First-principles data

Crystal	Symmetry	System	Method	Ionization potential [eV]
rhombohedral Au1 Bi2 Cs3 Rb2 (10-10)	R-3m	5.5 Å film	r2SCAN+D4	1.72